DFT results

Ta3W2Mo (P4/mmm) | r²SCAN | cell volume per atom: 16.7 Å³/atom
Ta2Nb3Mo2 (R-3m) | r²SCAN | Bader volume averaged over Ta sites: 17.4 Å3 | Bader volume averaged over Nb sites: 16.2 Å3 | Bader volume averaged over Mo sites: 18.7 Å3